Calculated properties

compound & symmetry & system & theory & result \\
\hline
Mg$_5$S$_3$Te$_2$ & I$\bar{4}$m2 & - & DFT-r2SCAN & ρ 2.950 g cm⁻³; nearest-neighbor distance averaged over all atoms 2.566 Å; lattice constant a 4.278 Å; cell length c 29.09 Å; average nearest-neighbor distance at the 4-coordinate Mg site 2.593 Å \\
Al$_5$P$_2$AsSb$_2$ & R3m & - & DFT-r2SCAN & electron effective mass m* 0.36 m₀ \\
Li$_3$PSe$_4$ & I$\bar{4}$2m & - & LDA+U & static relative permittivity 8.0 \\
rock-salt TiC & Fm$\bar{3}$m & -0.75% axial strain in the [001] direction & DFT-PBEsol & theoretical band gap E$_g$ 0.00 eV \\
Hf3Zr & P-6m2 & - & DFT-PBEsol & electron-phonon resistivity at 300 K 39.4 uOhm cm \\
SrPbN$_2$ & I$\bar{4}$2d & - & mBEEF & electron effective mass m* 0.29 m₀ \\
BaMg$_2$AuAg & Fmm2 & - & LDA (VWN) & electronic density of states near the Fermi level (within about 0.4 eV) 0.528 states/eV per atom \\
GeSn$_2$SiO$_8$ & Cmm2 & - & DFT-PBEsol & theoretical E$_g$ (direct) 1.425 eV \\
Ge$_5$C & P2$_1$ & +1.5% axial strain in the [010] direction & DFT-PBEsol & lowest zone-centre optic mode frequency (negative when imaginary) 40.72 cm-1 \\
Sr$_3$PN & Cm & - & DFT (LDA) & theoretical band gap E$_g$ 0.39 eV \\
Mg$_2$InN & P6$_3$/mmc & - & DFT-HSE06 & theoretical band gap E$_g$ 0.00 eV \\
AgZnAsO4 & I-4 & - & DFT-PBEsol & cell volume per atom 14.6 Å³/atom \\